DFT results

## Al2 As1 B2 N3 in P-6m2, no. 187
r²SCAN+rVV10 results
theoretical VBM–CBM gap: 0.0 eV

## Ba4 Cl1 F1 P2 in C2/m, no. 12, under biaxial strain of +0.5% in the (010) plane
HSE06@PBE results
theoretical VBM–CBM gap: 1.8 eV

## Ge3Hf3N8 in P-6
LAK results
theoretical VBM–CBM gap: 2.4 eV

## Ti-Cu-Sn compound Ti10CuSn6 in P-31m, no. 162, sheared by +4.5% between the [1-100] and [11-20] axes
DFT-PBEsol results
theoretical VBM–CBM gap: 0.0 eV

## Mo4 S1 Te7 in Pm, no. 6
PBE0@PBE results
theoretical VBM–CBM gap: 1.7 eV

## BaPbSn2O6 (barium lead tin oxide) in P4/mmm, no. 123
HSE06@PBE results
theoretical VBM–CBM gap: 2.4 eV

## InAl2Sb3 (indium aluminum antimonide) in P1, no. 1, ε_[001] = +1.5%, uniaxial
DFT-r2SCAN results
theoretical VBM–CBM gap: 1.0 eV

## W-Mo compound W3Mo in P2/m, no. 10, ε_[100] = +1.5%, uniaxial
TPSS results
theoretical VBM–CBM gap: 0.0 eV

## As1 P3 Sn2 Zn2 in C2, no. 5, under biaxial strain of +1% in the (010) plane
GLLB-SC results
theoretical VBM–CBM gap: 1.2 eV

## Ga2 In2 S3 Se1 in Pm, no. 6
HSE06@PBE results
theoretical VBM–CBM gap: 2.3 eV

## Mg2Co3Cu3C2 (magnesium cobalt copper carbide) in P-4m2, no. 115, 7.5 GPa
SCAN results
theoretical VBM–CBM gap: 0.0 eV

## Zr2Ta2TiSe10 in P3m1
rev-vdW-DF2 results
theoretical VBM–CBM gap: 0.0 eV

## Pb2HfSnO6 (lead hafnium tin oxide) in Fm-3m, no. 225
DFT-r2SCAN results
theoretical VBM–CBM gap: 3.1 eV

## Sr2NbTiO6 (strontium niobium titanium oxide) in P4/mmm, no. 123, sheared by +0.75% between the [110] and [001] axes
optB88-vdW results
theoretical VBM–CBM gap: 0.0 eV

## Sc3In2N5 (scandium indium nitride) in R-3m, no. 166
DFT-PBE results
theoretical VBM–CBM gap: 1.2 eV

## CaZrC4 in P-1, P-1 order with 50% unlike pairs
DFT-PBEsol results
theoretical VBM–CBM gap: 0.0 eV